r2SCAN gives tetragonal ZrPd₅Zn₄ (space group No. 123) a magnetic moment of 0.0 μB per atom.